{"formula": "bare (010)-oriented β-Ga2O3 surface", "case": "surface Ga atom (bonded to 3 O, and to F of the adsorbate; 0.1 Å above the adsorbate-free surface's top heavy atom) beside reacted WF6 (split into F5W (on Ga and O) and F (on Ga)), surface concentration Γ = 0.73 nm⁻²", "xc": "PBEsol ΔSCF on r2SCAN+rVV10 geometries", "remark": "its lab check passed, but had no case like this; the surface is metastable, as it has a lower form; other products may be lower", "core-level Ga 2p3/2 binding-energy shift (relative to the substrate's own line) [eV]": -0.57}
{"formula": "hydroxylated monoclinic HfO2(-111), with 2.3 terminal OH and 2.3 bridging OH per nm²", "case": "Ga atom (in C2H6GaO; bonded to O and C, and to 2 O of the surface) of the adsorbed product of the step O-GaEt2* + H2O → O-GaEt(OH)* + C2H6 (earlier: GaEt3 binds at O-H and loses Et as C2H6), coverage 0.76 per nm²", "xc": "PBEsol ΔSCF on r2SCAN+rVV10 geometries", "remark": "not checked against measurements; the product may have lower forms", "core-level Ga 2p3/2 binding-energy shift (relative to Ga bonded to 3 C in gaseous GaEt3) [eV]": -0.13}
{"formula": "clean GaN(10-10)", "case": "surface Ga atom (bonded to 3 N, and to O of the adsorbate; level with the adsorbate-free surface's top heavy atom; one of 2 alike) beside reacted HCOOH (split into CHO2 (on Ga) and H (on N)), surface concentration Γ = 1.01 nm⁻²", "xc": "PBEsol ΔSCF on r2SCAN+rVV10 geometries", "remark": "its lab check passed, but had no case like this; other products may be lower", "core-level Ga 2p3/2 binding-energy shift (relative to the substrate's own line) [eV]": 0.24}
{"formula": "clean GaAs(110)", "case": "surface Ga atom (bonded to 3 As, and to C of the adsorbate; 0.1 Å below the adsorbate-free surface's top heavy atom) beside reacted GaEt3 (split into C4H10Ga (on As) and C2H5 (on Ga)), surface concentration Γ = 0.74 nm⁻²", "xc": "HSE06 ΔSCF on r2SCAN+rVV10 geometries", "remark": "its lab check passed, but had no case like this; other products may be lower", "core-level Ga 2p3/2 binding-energy shift (relative to the substrate's own line) [eV]": -0.41}